Calculated properties

HfZrO4 (Pc), La on Zr's site next to Y on Hf's site, polar orthorhombic phase, Hf and Zr in alternate (001) planes, charge -1, spin 1/2, about C1 symmetry, nucleus: Zr with 7 O at 2.03 to 2.31 Å, 2.13 Å from the atom with the most spin; DFT-HSE06 (remark: this charge is never the stable one); Voronoi atomic spin population ρ -0.013 electrons; s-projected spin magnetization within the atom's PAW sphere -0.003 electrons; atomic d spin population ρd (PAW sphere) -0.010 electrons
Si, In on a lattice site next to Au on a lattice site, charge -1, spin 1/2, about Cs symmetry, nucleus: Si with 3 Si at 2.32 to 2.36 Å and 1 Au at 2.38 Å, with the most spin, mean of 2 alike; r²SCAN on HSE06 geometries; Voronoi atomic spin population ρ 0.176 electrons
beta-Ga2O3 (C2/m), Li on Ga's site next to Ti on Ga's site, charge 0, spin 1/2, on the Ga site with 4 O at a mean 1.84 Å and the Ga site with 6 O at a mean 2.00 Å, about C1 symmetry, nucleus: Ga with 6 O at 1.92 to 2.08 Å, 2.01 Å from the atom with the most spin; r²SCAN on HSE06 geometries; Voronoi atomic spin population ρ -0.007 electrons
ferroelectric orthorhombic HfO2, La-for-Hf substitution, charge +2, spin 3/2, about C1 symmetry, nucleus: Hf with 7 O at 2.01 to 2.21 Å, 2.19 Å from the atom with the most spin; r²SCAN on HSE06 geometries (remark: a lower, rearranged state exists; the ground state is unsure; the defect's images may have set the spin's place; the electron may be partly the host's own); Voronoi atomic spin population ρ -0.021 electrons